First-principles data

With HSE06, we obtain for near-interface H interstitial in the o-Hf₀.₅Zr₀.₅O₂(100)/a-Al₂O₃ stack (6.4 Å into orthorhombic Hf₀.₅Zr₀.₅O₂ from interface 1, bonded to 1 O in charge state +1 and to 1 Hf + 2 Zr in charge state -1) (remark: one site in one model; the H stays a proton, with its electrons on the stack's own atoms; this method missed its lab check) an isotropic Zr-91 hyperfine coupling of the atom with the most spin (charge state 0) of 31.5 MHz.